formula & system & method & remark & axial ⁹¹Zr hyperfine coupling b (A∥ = a + 2b) [MHz] \\
\hline
baddeleyite (zirconium oxide) & C–vacancy complex (CO–VO), charge -1, spin 1/2, on the O site with 4 Zr at a mean 2.21 Å and the O site with 3 Zr at a mean 2.09 Å, about C1 symmetry, nucleus: Zr with 5 O at 2.07 to 2.32 Å and 1 C at 2.10 Å, 3.47 Å from the atom with the most spin & hybrid DFT (HSE06) & hardly checked against measurements for such a metal; the orbital term is left out, and may be large; the isotropic part lacks core polarization & -7.21 \\